Computed values

Compound & Symmetry & System & Theory & Remark & Strain derivative of the defect formation energy, dE_f/dε, for biaxial tension in the (001) plane, q = -1, E$_{F}$ at the VBM [meV/%] & Lowest slope of formation energy vs. tensile strain among defect orientations, uniaxial stress along [100], charge -1, Fermi level at the valence band maximum [meV/%] & max ∂E$_{form}$/∂ε for [100] uniaxial stress, tension positive, maximum taken over orientations, charge state q = -1, ε$_{F}$ = VBM [meV/%] \\
\hline
alpha-quartz SiO$_{2}$ & P3$_{2}$21 & defect pair of a substitutional C impurity at the O site and a substitutional Sn impurity at the Si site, charge-state-specific ground-state geometry & DD-r2SCAN & the supercell may bias an open shell's anisotropy; not checked against measurements & -111 & -86 & -14 \\